{"compound": "hexagonal Sc2CSe", "space_group": "P63/mmc, #194", "method": "r²SCAN", "bulk modulus [GPa]": 123}
{"compound": "FeCo7", "space_group": "P4/mmm", "method": "r²SCAN", "states at the Fermi level per eV per atom of its element (Fe 3d)": 0.51, "states at the Fermi level per eV per atom of its element (Co 3d)": 0.60}
{"compound": "monoclinic CaFe2(PO4)2", "space_group": "C2/c, #15", "method": "r²SCAN+U", "electrons per atom (filled shells, Fe 3d)": 6.2, "band centre from the valence band top (filled shells, Fe 3d) [eV]": -3.36, "electrons per atom (filled shells, P 3p)": 1.0, "band centre from the valence band top (filled shells, P 3p) [eV]": -6.61, "electrons per atom (filled shells, O 2p)": 5.1, "band centre from the valence band top (filled shells, O 2p) [eV]": -4.40}
{"compound": "cubic Cu3MoS4", "space_group": "P-43m, #215", "method": "r²SCAN", "formation energy [eV/atom]": -0.45}
{"compound": "rhombohedral Ba2CaGa2", "space_group": "R-3m, #166", "method": "r²SCAN", "mean interband ε2 from 800 to 2500 nm": 20}
{"compound": "Rb3La2PaS6", "space_group": "C2/m", "method": "r²SCAN+rVV10", "volume [Å³/atom]": 29.4}
{"compound": "orthorhombic TiFeNiIr", "space_group": "Pmmm, #47", "method": "r²SCAN", "states at the Fermi level [per eV per atom]": 0.54}
{"compound": "Ni2CoV2O8", "space_group": "Cmce", "method": "r²SCAN+U", "electron density of states mass [m_e]": 7.0, "effective density of conduction states at 300 K [per cm³]": 4.6e+20, "distance to the next conduction band of its spin [eV]": 0.00, "distance to the conduction bottom of the other spin [eV]": 0.12, "hole mass [m_e]": 3.8, "hole density of states mass [m_e]": 3.9}